Computed values

compound, symmetry, functional, shear modulus [GPa], Young's modulus [GPa], Poisson's ratio (μ), volumetric mass density [g/cm³], B [GPa], universal anisotropy index (5G_V/G_R + K_V/K_R − 6)
AgAu5, P-62m, r2SCAN, 26.0, 73.4, 0.41, 17.3, 143, 0.36
Ti4Pd5Al, Pmmm, r2SCAN, 59.7, 160, 0.34, 8.17, 163, 1.5
Ba2AgIrO6, Fm-3m, r2SCAN, 35.3, 95.2, 0.35, 7.73, 104, 0.41
CaBiO3, R3, r2SCAN, 44.8, 117, 0.30, 6.66, 94.5, 0.22
EuNi5P3, Cmcm, r2SCAN, 77.5, 201, 0.30, 7.55, 163, 0.21
Sr4Rh2HfO9, P321, r2SCAN, 53.0, 137, 0.30, 6.61, 111, 0.39
CaPd4Ag, F-43m, r2SCAN, 46.5, 124, 0.33, 9.01, 120, 0.23
NiCuGaAl, F-43m, r2SCAN, 52.7, 142, 0.35, 7.38, 157, 5.3